DFT results

r2SCAN run on PbGe [I-4m2] finished: mean atomic volume = 25.6 Å³ per atom